Calculated properties

Calculations on the (11-20) face of MnFeCoNi (space group P3m1, no. 156) (slab thickness = 3.7 Å) with DFT-r2SCAN yield a surface energy of 1.88 J/m2.

Calculations on the (10-10) face of AuBi<sub>2</sub>Sb (space group R-3m, no. 166) (slab thickness = 3.7 Å) with r2SCAN+D4+SOC (remark: doubtful: it includes the strain energy of another functional's geometry) yield a surface energy of 0.43 J/m2.

Calculations on the (111) face of Co<sub>8</sub>N (space group Fm-3m, no. 225) (slab thickness = 8.2 Å) with DFT-PBEsol yield a surface energy of 2.60 J/m2.

Calculations on the (110) face of GdPtSi (space group I4<sub>1</sub>md, no. 109) (slab thickness = 11.6 Å) with SevenNet-l3i5 (machine-learned potential) yield a surface energy of 1.20 J/m2.

Calculations on the (11-20) face of MgZn<sub>3</sub>SSe<sub>3</sub> (space group P3m1, no. 156) (slab thickness = 9.9 Å) with DFT (LDA) (remark: doubtful: it includes the strain energy of another functional's geometry) yield a surface energy of 0.45 J/m2.

Calculations on the (100) face of LaCu<sub>2</sub>P<sub>2</sub> (space group P4/nmm, no. 129) (slab thickness = 8.4 Å) with vdW-DF2 (remark: doubtful: it includes the strain energy of another functional's geometry) yield a surface energy of 0.50 J/m2.

Calculations on the (101) face of TiFe<sub>3</sub>Al<sub>2</sub> (space group P4/mmm, no. 123) (slab thickness = 10.9 Å) with DFT-PBEsol (remark: doubtful) yield a surface energy of 2.66 J/m2.

With DFT-PBEsol, we obtain for the (100) face of ordered Mg<sub>0.75</sub>Zn<sub>0.25</sub>O (space group Imm2, no. 44) (slab thickness = 8.7 Å) a surface energy of 1.21 J/m2.